According to PET-OMat-S (machine-learned potential), Ti$_2$Al$_3$Pt$_3$ (R-3m) has an elastic modulus C$_{44}$ of 61.82 GPa, a Poisson's ratio (Hill) of 0.289, a speed of sound (longitudinal, polycrystalline) of 4.957 km s⁻¹, a polycrystalline shear wave velocity of 2.698 km s⁻¹ and a Θ$_D$ (elastic) of 359.6 K.
At the PET-OMat-S (machine-learned potential) level, MgPd$_5$Sn (P4/mmm) shows an elastic modulus C$_{44}$ of 62.79 GPa, a Poisson's ratio (Hill) of 0.354, a speed of sound (longitudinal, polycrystalline) of 4.302 km s⁻¹, a polycrystalline shear wave velocity of 2.043 km s⁻¹ and a Θ$_D$ (elastic) of 264.1 K.
According to PET-OMat-S (machine-learned potential), Fe$_2$CoMn$_3$Ni$_2$ (R3m) has an elastic modulus C$_{44}$ of 85.30 GPa, a Poisson's ratio (Hill) of 0.052, a speed of sound (longitudinal, polycrystalline) of 4.809 km s⁻¹, a polycrystalline shear wave velocity of 3.306 km s⁻¹ and a Θ$_D$ (elastic) of 485.5 K.
At the PET-OMat-S (machine-learned potential) level, Mn$_2$SbBi (R-3m) shows an elastic modulus C$_{44}$ of 32.09 GPa, a Poisson's ratio (Hill) of 0.385, a speed of sound (longitudinal, polycrystalline) of 3.260 km s⁻¹, a polycrystalline shear wave velocity of 1.408 km s⁻¹ and a Θ$_D$ (elastic) of 166.5 K.
According to PET-OMat-S (machine-learned potential), Hf$_3$Co$_4$Al (R-3m) (using the Hf$_3$Ru$_4$Al cell parameters) has an elastic modulus C$_{44}$ of 72.91 GPa, a Poisson's ratio (Hill) of 0.256, a speed of sound (longitudinal, polycrystalline) of 4.469 km s⁻¹, a polycrystalline shear wave velocity of 2.560 km s⁻¹ and a Θ$_D$ (elastic) of 334.6 K.
According to GFN1-xTB (tight binding), Al3PAs2 (P-3m1) has an elastic modulus C$_{44}$ of 59.03 GPa, a Poisson's ratio (Hill) of 0.314, a speed of sound (longitudinal, polycrystalline) of 5.658 km s⁻¹, a polycrystalline shear wave velocity of 2.950 km s⁻¹ and a Θ$_D$ (elastic) of 384.4 K.
At the SevenNet-l3i5 (machine-learned potential) level, Pd$_2$Ag$_3$ (R-3m) shows an elastic modulus C$_{44}$ of 31.09 GPa, a Poisson's ratio (Hill) of 0.358, a speed of sound (longitudinal, polycrystalline) of 4.002 km s⁻¹, a polycrystalline shear wave velocity of 1.879 km s⁻¹ and a Θ$_D$ (elastic) of 245.7 K.
According to MACE-MPA-0 (machine-learned potential), MgCdZn2O4 (P3m1) has an elastic modulus C$_{44}$ of 26.65 GPa, a Poisson's ratio (Hill) of 0.366, a speed of sound (longitudinal, polycrystalline) of 5.468 km s⁻¹, a polycrystalline shear wave velocity of 2.514 km s⁻¹ and a Θ$_D$ (elastic) of 354.9 K.
According to SevenNet-l3i5 (machine-learned potential), Al$_4$CN$_2$Se (I-42m) has an elastic modulus C$_{44}$ of 88.71 GPa, a Poisson's ratio (Hill) of 0.305, a speed of sound (longitudinal, polycrystalline) of 7.788 km s⁻¹, a polycrystalline shear wave velocity of 4.122 km s⁻¹ and a Θ$_D$ (elastic) of 580.1 K.
According to MACE-MPA-0 (machine-learned potential), Li$_2$MgSnS$_4$ (I-4) has an elastic modulus C$_{44}$ of 27.30 GPa, a Poisson's ratio (Hill) of 0.282, a speed of sound (longitudinal, polycrystalline) of 4.687 km s⁻¹, a polycrystalline shear wave velocity of 2.582 km s⁻¹ and a Θ$_D$ (elastic) of 302.5 K.
According to PET-OMAD-S (machine-learned potential), Sc$_4$ZrCd$_5$ (P4/mmm) (using the Sc$_4$ZrZn$_5$ cell parameters) has an elastic modulus C$_{44}$ of 94.03 GPa and a Poisson's ratio (Hill) of 0.370.
According to PET-OMat-S (machine-learned potential), PrRhSi (P4/nmm) has an elastic modulus C$_{44}$ of 43.30 GPa, a Poisson's ratio (Hill) of 0.199, a speed of sound (longitudinal, polycrystalline) of 3.908 km s⁻¹, a polycrystalline shear wave velocity of 2.395 km s⁻¹ and a Θ$_D$ (elastic) of 286.1 K.
At the EAM (force field) level, FeCo$_2$Ni$_9$ (P4/mmm) (external pressure of 4 GPa) shows an elastic modulus C$_{44}$ of 128.6 GPa, a Poisson's ratio (Hill) of 0.315, a speed of sound (longitudinal, polycrystalline) of 5.758 km s⁻¹, a polycrystalline shear wave velocity of 2.994 km s⁻¹ and a Θ$_D$ (elastic) of 451.9 K.
At the MACE-MPA-0 (machine-learned potential) level, Al$_5$N$_2$PAs$_2$ (R3m) shows an elastic modulus C$_{44}$ of 34.23 GPa, a Poisson's ratio (Hill) of 0.343, an empirically predicted hardness H$_V$ of 5.037 GPa, a speed of sound (longitudinal, polycrystalline) of 6.487 km s⁻¹, a polycrystalline shear wave velocity of 3.172 km s⁻¹ and a Θ$_D$ (elastic) of 410.8 K.
According to SevenNet-l3i5 (machine-learned potential), MgGeTeO6 (P312) (on the lattice of CdGeTeO6) has an elastic modulus C$_{44}$ of 17.53 GPa, a Poisson's ratio (Hill) of 0.277, a speed of sound (longitudinal, polycrystalline) of 5.061 km s⁻¹, a polycrystalline shear wave velocity of 2.811 km s⁻¹ and a Θ$_D$ (elastic) of 400.9 K.
At the SevenNet-0 (machine-learned potential) level, Y3Pt2In3 (P-62m) shows an elastic modulus C$_{44}$ of 23.45 GPa, a Poisson's ratio (Hill) of 0.384, a speed of sound (longitudinal, polycrystalline) of 3.424 km s⁻¹, a polycrystalline shear wave velocity of 1.488 km s⁻¹ and a Θ$_D$ (elastic) of 174.1 K.
At the r²SCAN level, CdRhTe (F-43m) shows an elastic modulus C$_{44}$ of 15.60 GPa, a Poisson's ratio (Hill) of 0.411, a speed of sound (longitudinal, polycrystalline) of 3.807 km s⁻¹, a polycrystalline shear wave velocity of 1.478 km s⁻¹ and a Θ$_D$ (elastic) of 179.2 K.
According to SevenNet-0 (machine-learned potential), CdCr$_2$GeO$_6$ (R3) (using the CdCr$_2$SnO$_6$ cell parameters) has an elastic modulus C$_{44}$ of 50.28 GPa, a Poisson's ratio (Hill) of 0.302, a speed of sound (longitudinal, polycrystalline) of 6.038 km s⁻¹, a polycrystalline shear wave velocity of 3.215 km s⁻¹ and a Θ$_D$ (elastic) of 471.6 K.
According to PET-OMat-S (machine-learned potential), CsMnFeO$_6$ (P-31m) (remark: not the ground state) has an elastic modulus C$_{44}$ of 10.51 GPa, a Poisson's ratio (Hill) of 0.355, a speed of sound (longitudinal, polycrystalline) of 3.927 km s⁻¹, a polycrystalline shear wave velocity of 1.859 km s⁻¹ and a Θ$_D$ (elastic) of 245.4 K.
According to PET-OMat-S (machine-learned potential), CaSnCl6 (R-3) (on the lattice of CaTiCl6) has an elastic modulus C$_{44}$ of 18.49 GPa, a Poisson's ratio (Hill) of 0.263, a speed of sound (longitudinal, polycrystalline) of 3.660 km s⁻¹, a polycrystalline shear wave velocity of 2.075 km s⁻¹ and a Θ$_D$ (elastic) of 229.8 K.
According to MACE-MPA-0 (machine-learned potential), Hf$_3$V$_2$C$_2$N$_3$ (R3m) has an elastic modulus C$_{44}$ of 144.9 GPa, a Poisson's ratio (Hill) of 0.263, a speed of sound (longitudinal, polycrystalline) of 6.542 km s⁻¹, a polycrystalline shear wave velocity of 3.710 km s⁻¹ and a Θ$_D$ (elastic) of 555.7 K.
According to r²SCAN, TiRu$_2$Ga (Fm-3m) (using the TiCo$_2$Ga cell parameters) has an elastic modulus C$_{44}$ of 172.7 GPa, a Poisson's ratio (Hill) of 0.340, a speed of sound (longitudinal, polycrystalline) of 7.465 km s⁻¹, a polycrystalline shear wave velocity of 3.676 km s⁻¹ and a Θ$_D$ (elastic) of 534.4 K.
According to PET-OMat-S (machine-learned potential), MoCo$_2$Ni (P4/mmm) has an elastic modulus C$_{44}$ of 126.4 GPa, a Poisson's ratio (Hill) of 0.299, a speed of sound (longitudinal, polycrystalline) of 6.214 km s⁻¹, a polycrystalline shear wave velocity of 3.327 km s⁻¹ and a Θ$_D$ (elastic) of 488.5 K.
At the PET-MAD-S 1.6 (machine-learned potential) level, CuAl$_2$NSe$_2$ (I-4m2) shows an elastic modulus C$_{44}$ of 52.05 GPa, a Poisson's ratio (Hill) of 0.306, a speed of sound (longitudinal, polycrystalline) of 5.904 km s⁻¹, a polycrystalline shear wave velocity of 3.122 km s⁻¹ and a Θ$_D$ (elastic) of 404.3 K.